| compound | case | functional | remark | mean net atomic charge (Bader) of added H with 2 Al neighbors [e] | mean H-Al bond distance for added H coordinated to 2 Al [Å] |
|---|---|---|---|---|---|
| H-covered Al(110) at a coverage of 8.9 H atoms/nm², starting from the clean surface | cell area 0.90 nm² | r²SCAN+rVV10 | a rebuilt layer, which a real surface needn't reach | -0.85 | 1.744 |